Computed values

HSE06+D3(BJ) gives P incorporated on the S sublattice (P_S) (site 6 of 8) in HfTi2SnS8 [P3m1] (1 in 24) (remark: doubtful) a ΔE_sub of 2.6 eV.
PET-OMat-S (machine-learned potential) predicts that Co incorporated on the Ir sublattice (Co_Ir) in Ti4MnIr [P4/mmm] (1 in 4) has a ΔE_sub of 1.1 eV.
r2SCAN+SOC gives Ti incorporated on the Zr sublattice (Ti_Zr) in Sc2ZrS3 [P63/mmc] (1 in 6) (remark: doubtful: it includes the strain energy of another functional's geometry) a ΔE_sub of 0.8 eV.
SOGGA11 gives Ir incorporated on the vanadium sublattice (Ir_V) in D022 VAl3 (1 in 9) a ΔE_sub of -0.3 eV.
r2SCAN+SOC predicts that C incorporated on the B sublattice (C_B) in SrIr2B2 [Fddd] (1 in 12) (remark: doubtful: it includes the strain energy of another functional's geometry) has a ΔE_sub of 1.7 eV.
DFT (PBEsol) predicts that Rh substituting for In in orthorhombic LaInO3 [Pnma] (1 in 8) has a ΔE_sub of 2.1 eV.
r2SCAN+rVV10 gives Co incorporated on the Fe sublattice (Co_Fe) in FeNi6Ge [P4/mmm] (1 in 4) (remark: doubtful: it includes the strain energy of another functional's geometry) a ΔE_sub of 0.7 eV.
PET-OMat-S (machine-learned potential) predicts that Fe incorporated on the Ta sublattice (Fe_Ta) in γ′-TaCo3 (1 in 8) has a ΔE_sub of 1.6 eV.